{"formula": "c-In2O3", "case": "Sn at the In position paired with Zn at the In position, charge +1, spin 1/2, on the In site with 6 O at a mean 2.19 Å and the In site with 6 O at a mean 2.19 Å, about C1 symmetry, nucleus: In with 6 O at 2.12 to 2.29 Å, 4.79 Å from the atom with the most spin", "xc": "PBEsol on HSE06 geometries", "remark": "a lower, rearranged state exists; the isotropic part lacks core polarization", "isotropic part of the ¹¹⁵In hyperfine interaction [MHz]": -62.1, "¹¹⁵In anisotropic HF coupling A_aniso (A∥ = A_iso + 2A_aniso) [MHz]": 2.78}